Simulation summary

DFT-PBEsol run on In5N3As2 (R-3m), P substituting for N (site 1 of 2), 11.1% P (remark: doubtful: the cells may differ in a second way, such as a distortion that only some of them made, so their differences needn't come from the stated change) finished: length of lattice vector a = 3.501 angstrom, unit-cell edge length c = 47.75 angstrom, average distance from the dopant site to its 6 nearest neighbors = 2.633 angstrom, per-atom volume change ΔV/V0 = 3.600 %
DFT (r2SCAN) run on NiTa2O6 (nickel tantalate) (No. 136), Sn dopant on a Ni site (Sn_Ni), 1/4 substitution finished: length of lattice vector a = 4.738 angstrom, unit-cell edge length c = 9.190 angstrom, average distance from the dopant site to its 6 nearest neighbors = 2.084 angstrom, per-atom volume change ΔV/V0 = 1.621 %